GGA-PBEsol run on InRbO2 (R-3m), on the lattice of KInO2 finished: theoretical band gap = 2.41 eV
M06-HF run on SnSrBr4 (P2/m) finished: theoretical band gap = 7.92 eV